Relaxed structures from a DFT study of these cases:
- C on O's site with added H near the interface of amorphous Al2O3 on amorphous InGa3Zn2O8
- C on O's site near the interface of amorphous Al2O3 on amorphous InGa3Zn2O8

They can include metastable forms and reference structures, such as a clean host or a free molecule. Learned potentials proposed many of the starting structures, and made any amorphous part.

A periodic cell (Al52CGa30HIn10O157Zn20, charge +1), relaxed in r2SCAN:
271
Lattice="11 0 0 0 11 0 0 0 25.3497" pbc="T T T"
O 7.883 9.389 0.239
Ga 8.358 3.919 0.253
O 0.292 9.929 0.323
In 2.527 3.935 0.428
Zn 7.564 0.335 0.719
Zn 3.612 0.674 0.691
O 5.616 7.215 0.746
Ga 5.55 5.263 0.97
Ga 9.594 9.105 0.952
Ga 3.446 7.371 1.052
O 5.814 3.207 1.217
O 3.692 5.492 1.188
O 8.932 5.487 1.153
In 10.965 6.213 1.225
O 1.519 7.743 1.218
O 2.981 2.306 1.647
O 8.958 2.832 1.643
Zn 10.911 2.921 1.704
O 0.355 1.037 1.785
O 3.306 10.126 1.779
Zn 1.46 9.698 1.935
O 6.249 0.332 2.167
O 8.967 10.563 2.165
O 0.761 4.528 2.324
O 9.853 7.795 2.341
Ga 5.992 2.071 2.604
O 6.003 5.52 2.818
Zn 8.287 6.386 2.785
O 3.939 7.861 2.836
Ga 10.277 0.406 3.148
O 7.248 7.997 3.177
Zn 8.628 3.593 3.336
Ga 2.777 2.035 3.426
Ga 5.612 7.278 3.389
Ga 3.859 9.897 3.516
In 7.261 10.021 3.482
O 0.351 9.848 3.602
O 4.605 2.553 3.816
Zn 4.73 4.572 3.874
O 0.998 6.801 3.929
O 7.176 2.362 4.025
Ga 10.697 8.086 3.969
O 2.829 0.382 4.135
Ga 1.273 4.893 4.064
O 9.899 1.855 4.275
O 8.682 5.19 4.313
O 1.697 2.995 4.513
Zn 2.834 7.207 4.451
O 5.415 9.905 4.506
O 3.104 5.242 4.684
O 8.576 10.66 4.998
Zn 1.577 10.377 5.116
O 5.129 7.285 5.212
O 2.997 8.998 5.154
Ga 8.256 1.482 5.313
Ga 5.506 2.44 5.493
O 5.868 4.265 5.599
O 9.969 7.95 5.628
Zn 10.651 2.962 5.734
O 0.498 4.736 5.798
Ga 4.712 8.958 6.082
In 7.775 4.985 6.215
O 6.625 1.207 6.32
Zn 4.763 5.85 6.385
In 2.39 3.824 6.502
O 3.984 2.382 6.577
O 8.723 2.863 6.553
Zn 10.712 6.312 6.617
O 0.419 10.319 6.598
In 8.994 9.457 6.677
O 6.91 9.051 7.128
O 0.8 2.411 7.267
O 4.548 10.551 7.287
O 9.151 5.724 7.515
O 1.287 7.115 7.463
O 6.272 5.933 7.649
Ga 6.431 10.785 7.612
Zn 1.45 0.595 7.659
O 3.554 5.11 7.699
Ga 0.83 8.817 7.659
O 4.219 8.018 7.839
O 8.469 0.105 8.118
Ga 4.409 1.748 8.234
In 7.854 2.26 8.497
O 10.115 8.931 8.476
O 2.067 9.76 8.643
Zn 2.806 6.653 8.677
In 6.214 7.723 8.809
Ga 3.908 9.597 8.839
O 6.04 1.146 8.88
Ga 5.353 4.786 8.939
O 2.814 1.238 8.978
Ga 0.118 2.639 8.991
O 7.05 4.027 9.261
Zn 8.71 5.158 9.298
O 4.411 3.227 9.421
O 0.024 0.793 9.528
O 9.488 3.172 9.557
O 1.378 3.806 9.613
O 5.552 9.616 9.743
Ga 9.422 10.85 9.766
O 7.919 7.341 9.918
Ga 9.674 7.873 9.908
O 4.909 6.307 9.987
Zn 1.664 10.925 10.25
Ga 2.808 2.796 10.268
O 10.158 6.182 10.359
O 2.045 6.841 10.538
Zn 6.247 0.208 10.725
O 8.148 0.936 10.662
O 9.896 9.458 11.015
In 0.814 5.202 11.138
O 2.905 9.693 11.126
O 2.134 1.48 11.432
H 5.105 3.849 11.432
In 9.018 2.608 11.681
O 3.077 4.118 11.652
Zn 8.041 6.491 11.725
Ga 2.23 8.15 11.823
Ga 4.728 6.377 11.851
C 4.351 4.395 12.012
O 5.079 0.979 12.07
O 10.983 3.379 12.11
O 8.41 4.67 12.123
O 6.286 7.133 12.344
Zn 3.417 0.104 12.409
Ga 0.888 1.54 12.791
O 3.581 7.446 12.921
Ga 9.99 9.124 12.883
O 10.055 1.138 13.047
O 0.709 8.262 12.981
O 8.657 7.87 13.077
Ga 5.672 2.178 13.298
O 0.731 5.569 13.263
O 7.434 2.652 13.374
O 1.773 10.973 13.495
Ga 6.89 8.356 13.568
O 6.715 10.138 13.706
Al 8.121 4.245 13.78
Al 0.254 3.999 13.859
Zn 4.065 4.015 13.912
O 1.454 2.71 14.067
Al 0.746 6.998 14.248
O 9.638 3.883 14.611
O 9.891 9.94 14.554
Ga 9.691 0.779 14.836
O 7.544 5.602 14.76
Al 3.799 7.52 14.759
O 4.269 5.71 14.998
O 3.456 9.321 15.047
O 5.509 1.483 15.093
O 5.857 7.65 15.065
Al 2.07 10.469 15.132
O 2.16 6.826 15.238
Al 6.53 10.985 15.2
O 10.428 7.211 15.378
O 3.33 3.478 15.628
Al 5.931 5.855 15.636
O 0.885 4.298 15.849
Al 8.815 6.523 15.763
O 8.121 0.49 15.859
Al 1.599 2.505 15.861
Al 2.555 5.187 15.907
O 2.43 0.942 16.046
O 10.702 1.869 16.046
O 8.379 8.241 16.106
Al 10.126 8.912 16.056
O 0.832 9.624 16.104
Al 4.851 2.724 16.242
Al 9.936 3.57 16.43
O 5.93 4.142 16.401
O 5.851 9.883 16.41
Al 6.697 8.296 16.708
Al 4.192 9.397 16.68
O 9.091 5.177 16.901
O 8.227 2.878 17
O 4.179 7.679 17.006
O 6.818 6.407 17.143
Al 7.434 4.425 17.352
Al 8.078 1.221 17.503
O 2.691 5.345 17.64
O 4.447 1.985 17.728
O 3.079 10.206 17.674
O 1.712 2.595 17.784
Al 1.341 9.63 17.819
Al 2.836 1.03 17.951
O 10.331 9.109 18.102
O 10.473 3.493 18.222
Al 3.035 7.013 18.182
O 6.655 0.621 18.337
O 1.557 7.962 18.277
Al 1.333 4.354 18.404
O 6.958 8.583 18.438
O 9.501 0.795 18.465
Al 0.068 1.805 18.499
O 1.069 0.232 18.574
O 0.247 5.746 18.598
Al 7.374 6.875 18.919
Al 9.588 5.082 18.979
Al 10.897 7.447 18.978
O 7.637 4.805 19.068
O 9.122 6.893 19.062
Al 5.274 1.571 19.268
Al 6.504 10.084 19.413
Al 9.585 10.238 19.351
O 3.537 0.94 19.707
O 4.864 9.363 19.696
O 3.609 6.812 19.814
O 2.01 4.266 20.109
O 6.101 6.469 20.085
O 0.603 1.92 20.228
O 6.105 2.936 20.152
O 8.094 10.068 20.236
Al 1.115 0.179 20.483
Al 6.273 4.728 20.54
O 5.877 0.484 20.648
O 2.212 9.75 20.587
O 9.896 4.737 20.697
O 0.302 7.514 20.701
Al 5.045 7.845 20.686
Al 3.889 10.46 20.71
O 10.573 10.343 20.772
Al 3.067 5.517 20.86
Al 1.411 3.038 21.271
O 4.5 4.621 21.402
Al 6.707 1.844 21.516
Al 0.159 5.848 21.572
Al 1.842 8.173 21.564
O 6.389 8.588 21.65
O 3.706 8.241 21.912
Al 7.735 9.593 21.918
O 8.381 2.371 21.995
O 7.302 4.909 22.046
O 1.919 6.272 21.958
Al 8.986 4.238 22.173
O 1.132 0.439 22.272
O 2.799 2.474 22.275
O 0.504 3.989 22.412
O 4.033 10.954 22.498
Al 10.748 10.209 22.605
Al 4.245 3.417 22.68
O 9.227 9.082 22.735
O 9.891 6.054 22.799
O 7.23 0.125 22.874
O 5.736 2.482 22.862
Al 2.599 0.848 23.066
O 0.941 8.867 23.061
O 5.097 6.421 23.431
Al 8.566 1.391 23.492
Al 6.671 5.795 23.459
Al 4.305 7.941 23.521
Al 5.492 10.832 23.546
Al 9.342 7.498 23.571
O 10.067 0.503 23.892
O 9.332 3.784 23.971
Al 0.097 3.99 24.093
O 7.673 7.136 24.065
O 5.479 9.173 24.17
O 4.126 3.527 24.438
O 2.165 0.566 24.714
O 2.981 8.05 24.679
Al 5.776 2.628 24.783
O 6.696 4.603 24.838
Al 1.154 8.427 24.811
O 5.181 0.897 24.913
O 7.602 1.935 24.888
O 0.985 5.2 24.995
O 10.363 7.737 25.006
O 0.569 2.627 25.11
Al 6.667 8.217 25.09
Al 0.464 0.783 25.264

A periodic cell (Al52CGa30HIn10O157Zn20, charge -1), relaxed in r2SCAN:
271
Lattice="11 0 0 0 11 0 0 0 25.3497" pbc="T T T"
Ga 8.359 3.893 0.24
O 7.864 9.361 0.248
O 0.296 9.895 0.296
In 2.512 3.881 0.444
Zn 7.566 0.332 0.707
Zn 3.617 0.629 0.691
O 5.603 7.172 0.755
Ga 9.591 9.07 0.939
Ga 5.53 5.215 1.001
Ga 3.434 7.327 1.049
O 5.778 3.171 1.223
O 3.672 5.45 1.17
O 8.941 5.453 1.16
In 10.974 6.171 1.245
O 1.505 7.706 1.213
O 8.971 2.801 1.618
O 3 2.258 1.674
Zn 10.915 2.864 1.7
O 3.316 10.043 1.737
O 0.361 0.983 1.776
Zn 1.456 9.675 1.92
O 8.995 10.537 2.139
O 6.266 0.33 2.16
O 0.78 4.46 2.328
O 9.862 7.771 2.334
Ga 6.004 2.065 2.64
O 5.975 5.47 2.845
Zn 8.296 6.341 2.795
O 3.92 7.77 2.842
O 7.258 7.939 3.132
Ga 10.297 0.353 3.172
Zn 8.683 3.563 3.331
Ga 5.614 7.246 3.405
In 7.292 9.973 3.427
Ga 2.808 1.984 3.459
Ga 3.862 9.79 3.482
O 0.386 9.804 3.61
O 4.627 2.503 3.9
O 0.967 6.716 3.914
O 7.244 2.367 3.976
Zn 4.761 4.541 3.986
Ga 10.707 8.048 3.969
O 2.878 0.304 4.104
Ga 1.267 4.798 4.088
O 9.939 1.815 4.282
O 8.682 5.158 4.322
O 5.456 9.717 4.386
Zn 2.797 7.127 4.477
O 1.723 2.922 4.557
O 3.086 5.186 4.728
O 8.614 10.613 4.943
O 3.043 8.906 5.123
Zn 1.655 10.309 5.14
O 5.186 7.162 5.24
Ga 8.238 1.435 5.275
Ga 5.431 2.366 5.627
O 9.954 7.926 5.613
O 5.864 4.189 5.686
Zn 10.682 2.842 5.817
O 0.47 4.654 5.812
Ga 4.813 8.851 6.052
O 6.607 1.094 6.227
In 7.77 4.916 6.232
O 8.725 2.792 6.532
Zn 4.777 5.822 6.518
In 2.367 3.849 6.595
Zn 10.686 6.266 6.601
O 0.524 10.306 6.625
In 8.919 9.396 6.662
O 3.967 2.412 6.769
O 6.875 9 7.098
O 4.559 10.428 7.059
O 1.287 7.078 7.344
O 0.886 2.369 7.363
O 9.139 5.664 7.508
Ga 6.351 10.735 7.634
Zn 1.52 0.537 7.734
Ga 0.806 8.764 7.674
O 3.537 5.105 7.794
O 6.266 5.901 7.771
O 4.218 7.993 7.926
O 8.498 0.065 8.077
O 10.078 8.901 8.439
Ga 4.373 1.893 8.485
In 7.94 2.198 8.494
Zn 2.77 6.726 8.677
Ga 3.842 9.755 8.701
O 6.054 1.22 8.8
O 1.985 9.511 8.832
O 3.099 0.694 8.926
In 6.136 7.713 8.951
Ga 0.249 2.639 9.125
Ga 5.434 4.766 9.103
O 7.098 3.941 9.302
Zn 8.744 5.121 9.329
O 9.559 3.141 9.513
O 0.13 0.767 9.575
O 1.494 3.861 9.635
O 5.592 9.755 9.551
O 4.388 3.267 9.71
Ga 9.495 10.816 9.711
O 7.928 7.308 9.908
Ga 9.675 7.862 9.909
O 4.975 6.174 10.209
O 10.199 6.172 10.282
Zn 1.772 10.912 10.337
O 1.977 7.005 10.47
O 8.188 0.915 10.563
Zn 6.265 0.253 10.688
Ga 2.874 3.238 10.748
O 9.921 9.448 10.985
In 0.877 5.336 11.168
O 3.008 9.755 11.277
O 2.247 1.626 11.421
In 9.016 2.568 11.649
Zn 8.058 6.504 11.771
Ga 2.371 8.154 11.841
H 5.891 4.023 11.851
O 5.166 1.071 12.041
O 10.966 3.36 11.965
O 2.767 4.543 12.007
O 8.488 4.672 12.093
Ga 4.938 6.138 12.088
O 6.327 7.33 12.232
Zn 3.53 0.204 12.458
Ga 0.935 1.632 12.769
C 5.695 4.321 12.904
O 3.646 7.318 12.934
Ga 10.048 9.175 12.867
O 10.136 1.097 12.961
O 0.784 8.331 13.004
O 8.717 7.917 13.072
Ga 5.845 2.307 13.219
O 0.41 5.654 13.265
O 7.696 2.425 13.369
O 1.835 0.115 13.475
Al 10.961 4.03 13.637
Zn 3.789 4.174 13.605
Ga 6.933 8.415 13.557
Al 7.823 4.259 13.673
O 6.726 10.193 13.671
O 1.212 2.866 14.103
Al 0.687 7.042 14.246
O 9.862 10.005 14.532
O 9.504 3.93 14.608
Ga 9.621 0.868 14.745
O 7.576 5.703 14.743
Al 3.768 7.521 14.762
O 5.494 1.572 14.979
O 5.833 7.687 15.015
O 3.395 9.346 14.997
Al 6.504 0.064 15.14
O 4.224 5.76 15.074
Al 2.024 10.521 15.093
O 2.11 6.812 15.197
O 10.421 7.288 15.424
O 3.263 3.5 15.489
Al 5.928 5.858 15.537
Al 8.82 6.557 15.736
O 8.089 0.532 15.834
Al 1.514 2.568 15.855
Al 2.586 5.202 15.896
O 2.373 0.999 16.008
O 10.626 1.898 16.035
Al 10.073 8.982 16.038
Al 4.793 2.794 16.118
O 8.333 8.277 16.08
O 0.796 9.682 16.082
O 0.886 4.328 16.178
O 5.925 4.16 16.32
O 5.814 9.944 16.343
Al 9.885 3.604 16.406
Al 4.157 9.467 16.612
Al 6.635 8.318 16.65
O 9.056 5.222 16.915
O 8.18 2.92 17.015
O 4.151 7.769 16.985
O 6.745 6.429 17.12
Al 7.384 4.474 17.317
Al 8.063 1.256 17.471
O 4.439 2.038 17.635
O 2.735 5.394 17.635
O 3.057 10.267 17.633
O 1.676 2.566 17.807
Al 1.321 9.671 17.784
Al 2.821 1.087 17.899
O 10.287 9.136 18.079
O 10.412 3.503 18.232
Al 1.258 4.399 18.206
Al 3.025 7.065 18.152
O 6.633 0.647 18.306
O 1.536 8.009 18.258
O 6.905 8.621 18.387
O 9.459 0.815 18.472
Al 0.037 1.829 18.507
O 1.019 0.227 18.592
O 0.204 5.793 18.567
Al 9.552 5.111 18.937
Al 7.327 6.909 18.869
Al 10.859 7.483 18.941
O 7.581 4.849 19.045
O 9.075 6.931 19.057
Al 5.265 1.62 19.191
Al 9.553 10.252 19.337
Al 6.48 10.118 19.364
O 3.55 0.99 19.644
O 4.856 9.396 19.713
O 3.579 6.865 19.798
O 1.948 4.292 20.024
O 6.079 2.978 20.114
O 6.077 6.517 20.079
O 0.558 1.911 20.246
O 8.054 10.05 20.221
Al 1.069 0.176 20.482
Al 6.258 4.771 20.505
O 5.861 0.532 20.616
O 2.219 9.786 20.591
O 9.857 4.761 20.664
O 0.281 7.548 20.669
Al 5.01 7.872 20.689
Al 3.889 10.535 20.673
Al 3.02 5.519 20.775
O 10.53 10.335 20.774
Al 1.386 3.08 21.204
O 4.456 4.64 21.366
Al 6.668 1.899 21.474
Al 0.126 5.872 21.511
Al 1.835 8.177 21.537
O 6.338 8.588 21.705
O 1.885 6.265 21.905
O 3.677 8.22 21.927
Al 7.705 9.578 21.904
O 8.35 2.367 21.986
O 7.281 4.91 22.033
O 2.764 2.485 22.234
Al 8.982 4.255 22.155
O 1.104 0.412 22.283
O 0.466 3.982 22.383
O 4.023 10.974 22.477
Al 10.725 10.184 22.601
Al 4.208 3.437 22.654
O 9.197 9.063 22.729
O 5.711 2.51 22.84
O 9.872 6.061 22.763
O 7.208 0.091 22.881
Al 2.576 0.859 23.045
O 0.919 8.838 23.049
O 5.079 6.385 23.45
Al 8.526 1.354 23.464
Al 6.654 5.766 23.467
Al 4.288 7.906 23.52
Al 5.473 10.796 23.533
Al 9.319 7.482 23.564
O 10.034 0.478 23.888
O 9.323 3.804 23.958
Al 0.093 3.967 24.071
O 7.656 7.107 24.075
O 5.44 9.149 24.198
O 4.09 3.495 24.422
O 2.169 0.565 24.703
O 2.959 8.001 24.673
Al 5.752 2.615 24.77
O 6.681 4.57 24.847
Al 1.14 8.386 24.796
O 5.173 0.879 24.892
O 7.588 1.928 24.867
O 0.976 5.163 24.999
O 10.346 7.705 24.998
O 0.555 2.595 25.094
Al 6.643 8.189 25.101
Al 0.458 0.749 25.248

A periodic cell (Al52CGa30HIn10O157Zn20, charge +4, net moment 1 μB), relaxed in r2SCAN:
271
Lattice="11 0 0 0 11 0 0 0 25.3497" pbc="T T T"
O 7.82 9.378 0.205
Ga 8.318 3.888 0.251
O 0.281 9.905 0.27
In 2.535 3.881 0.404
Zn 7.414 0.309 0.634
O 5.572 7.155 0.642
Zn 3.641 0.657 0.695
Ga 9.556 9.117 0.89
Ga 5.535 5.217 0.985
Ga 3.451 7.309 1.019
O 8.919 5.459 1.107
O 5.82 3.204 1.195
O 3.675 5.437 1.175
In 10.96 6.2 1.234
O 1.517 7.719 1.212
O 9.016 2.804 1.583
Zn 10.954 2.882 1.635
O 0.391 1.005 1.737
O 3.008 2.277 1.676
O 3.284 10.128 1.802
Zn 1.446 9.668 1.876
O 8.938 10.558 2.108
O 6.218 0.38 2.214
O 0.741 4.48 2.308
O 9.803 7.803 2.277
Ga 6.002 2.137 2.643
Zn 8.242 6.397 2.694
O 5.973 5.508 2.841
O 3.94 7.786 2.807
Ga 10.252 0.412 3.062
O 7.221 7.974 3.131
Zn 8.732 3.66 3.235
Ga 2.779 2.005 3.448
In 7.251 9.998 3.424
Ga 5.6 7.268 3.464
O 0.316 9.843 3.536
Ga 3.864 9.873 3.503
O 7.248 2.542 3.941
O 4.591 2.602 3.883
Zn 4.689 4.635 3.944
O 0.835 6.729 3.887
Ga 10.612 8.1 3.909
Ga 1.16 4.817 4.057
O 9.933 1.833 4.235
O 8.728 5.247 4.245
O 2.932 0.383 4.25
Zn 2.696 7.124 4.257
O 5.417 9.675 4.462
O 1.676 2.928 4.57
O 2.993 5.214 4.67
O 2.922 8.864 5.033
Zn 1.537 10.277 4.98
O 8.527 10.694 4.953
Ga 8.224 1.534 5.167
O 5.169 7.111 5.296
Ga 5.34 2.465 5.592
O 9.999 8.122 5.62
Zn 10.759 2.775 5.754
O 5.823 4.249 5.753
O 0.373 4.682 5.787
Ga 4.559 8.752 6.002
O 6.526 1.164 6.068
In 7.825 4.881 6.089
O 8.706 2.848 6.484
In 2.319 3.977 6.506
Zn 10.622 6.367 6.463
Zn 4.815 5.796 6.65
In 8.964 9.582 6.68
O 0.858 10.533 6.708
O 3.876 2.336 6.797
O 4.363 10.395 7.016
Zn 2.281 0.814 7.124
O 6.971 9.184 7.249
O 1.004 2.386 7.327
O 1.158 7.18 7.323
Ga 6.155 10.823 7.279
O 9.049 5.822 7.43
Ga 0.848 8.927 7.609
O 3.403 5.146 7.785
O 4.241 7.961 7.852
O 6.264 5.895 7.962
O 8.902 0.281 8.051
In 8.045 2.177 8.444
Zn 2.659 6.81 8.45
O 10.124 8.983 8.421
Ga 4.461 1.947 8.532
O 6.111 1.136 8.669
Ga 3.846 9.694 8.746
In 6.22 7.813 8.848
O 2.057 9.278 8.935
O 3.151 0.742 8.958
Ga 0.382 2.56 9.051
Zn 8.931 5.029 9.149
O 7.305 3.873 9.435
Ga 5.741 4.8 9.371
O 9.718 3.167 9.464
O 4.542 3.341 9.726
O 1.51 3.881 9.715
O 5.449 9.621 9.677
Ga 9.607 10.915 9.748
Ga 9.6 7.946 9.826
O 0.196 0.921 9.98
O 7.845 7.535 10.113
Zn 1.745 10.856 10.101
O 10.094 6.249 10.346
Zn 6.346 0.136 10.494
O 5.284 6.172 10.535
O 8.204 0.947 10.558
Ga 2.971 3.324 10.661
O 2.203 6.877 10.664
O 9.957 9.476 10.959
In 0.722 5.28 11.168
O 2.896 9.841 11.24
Ga 3.801 6.252 11.532
In 9.082 2.61 11.585
O 2.554 1.871 11.702
Zn 8.162 6.462 11.725
Ga 2.154 8.374 11.909
O 3.04 4.622 12.022
O 5.381 0.652 12.069
O 10.981 3.438 12.086
O 8.306 4.613 12.138
Zn 3.581 0.184 12.404
Ga 0.92 1.521 12.658
Ga 9.929 9.254 12.803
O 10.15 1.051 12.868
O 3.572 7.522 12.888
O 8.402 8.079 12.962
O 0.628 8.358 13.003
C 5.247 3.184 13.247
O 5.924 4.175 13.349
O 0.514 5.686 13.257
O 1.866 0.065 13.439
Ga 6.306 1.24 13.527
Zn 3.22 3.15 13.458
O 7.895 2.271 13.593
Al 0.153 4.068 13.832
Al 7.996 4.147 13.798
O 1.386 2.744 14.01
H 4.324 5.337 14.019
Ga 7.265 8.818 14.213
Al 0.655 7.088 14.275
O 6.717 10.543 14.3
O 9.661 10.034 14.451
O 9.575 4.006 14.586
Ga 9.472 0.981 14.667
O 7.581 5.682 14.71
Al 3.782 7.628 14.713
O 4.328 5.809 14.858
O 5.839 7.752 14.987
O 2.145 6.814 15.14
O 3.4 9.367 15.056
Al 2.042 10.56 15.098
O 5.544 1.595 15.284
O 10.324 7.392 15.378
O 3.25 3.571 15.496
Al 5.997 5.93 15.552
O 0.785 4.342 15.771
Al 2.43 5.174 15.838
Al 8.775 6.587 15.773
O 10.631 1.968 15.895
Al 1.459 2.521 15.855
O 2.391 1.03 16.001
O 8.178 8.375 15.957
Al 10.018 9.125 16.017
O 0.732 9.754 16.011
Al 6.496 0.278 16.078
O 8.303 0.483 16.093
Al 4.757 2.901 16.233
Al 9.935 3.681 16.375
O 5.892 4.276 16.369
Al 4.067 9.372 16.731
O 5.729 9.818 16.668
O 8.25 3.033 16.873
O 9.11 5.29 16.908
O 4.121 7.63 16.936
Al 6.561 8.263 16.87
O 6.839 6.456 17.096
Al 7.415 4.519 17.315
Al 8.215 1.46 17.571
O 2.632 5.346 17.556
O 2.949 10.261 17.614
O 4.294 2.169 17.718
O 1.623 2.635 17.755
Al 1.22 9.702 17.755
O 6.568 0.979 17.873
Al 2.777 1.099 17.925
O 10.243 9.211 18.023
Al 2.939 7.005 18.138
O 10.441 3.547 18.196
O 1.488 8.021 18.193
Al 1.32 4.381 18.416
O 0.987 0.28 18.568
O 9.485 0.967 18.632
Al 0.053 1.888 18.587
O 0.263 5.787 18.584
O 6.953 8.487 18.555
Al 9.602 5.115 18.941
O 7.627 4.845 19.037
Al 7.378 6.798 19.023
Al 10.873 7.479 18.969
Al 5.276 1.595 19.13
O 9.124 6.919 19.064
Al 9.569 10.326 19.349
O 3.511 0.937 19.633
O 4.699 9.246 19.606
O 3.527 6.755 19.76
Al 6.425 9.738 19.757
O 6.129 2.871 20.136
O 1.996 4.249 20.091
O 6.029 6.4 20.108
O 8.107 10.129 20.223
O 0.603 1.933 20.273
O 5.891 0.41 20.385
Al 1.085 0.177 20.485
Al 6.209 4.646 20.562
Al 4.909 7.749 20.635
O 2.162 9.74 20.555
Al 3.826 10.45 20.602
O 9.898 4.753 20.654
O 0.275 7.513 20.692
O 10.555 10.336 20.774
Al 3.034 5.485 20.862
Al 1.429 3.04 21.286
O 6.397 8.709 21.341
O 4.462 4.56 21.372
Al 6.732 1.686 21.502
Al 0.141 5.838 21.565
Al 1.801 8.173 21.553
O 8.397 2.371 21.933
O 1.891 6.263 21.946
O 3.663 8.207 21.885
Al 7.769 9.64 21.923
O 7.293 4.88 22.018
Al 8.972 4.225 22.091
O 1.126 0.414 22.274
O 2.789 2.445 22.272
O 0.502 4.003 22.389
O 4.037 10.947 22.397
Al 10.735 10.216 22.611
O 7.093 0.125 22.712
Al 4.25 3.357 22.655
O 5.73 2.419 22.814
O 9.858 5.978 22.814
O 9.214 9.076 22.752
Al 2.608 0.808 23.037
O 0.916 8.849 23.047
O 5.099 6.411 23.271
Al 6.656 5.764 23.426
Al 4.261 7.889 23.491
Al 5.463 10.81 23.482
Al 8.799 1.75 23.561
Al 9.332 7.464 23.555
O 10.094 0.561 23.891
O 9.353 3.598 23.925
O 7.644 7.134 23.99
O 5.477 9.123 24.044
Al 0.122 3.988 24.071
O 4.138 3.476 24.415
O 2.216 0.519 24.696
Al 5.78 2.591 24.744
O 2.96 8.003 24.659
O 6.697 4.588 24.803
Al 1.134 8.389 24.79
O 5.224 0.832 24.909
O 7.588 1.947 24.857
O 0.972 5.191 25.001
O 10.344 7.708 24.986
Al 6.633 8.191 25.033
O 0.651 2.613 25.058
Al 0.508 0.755 25.225
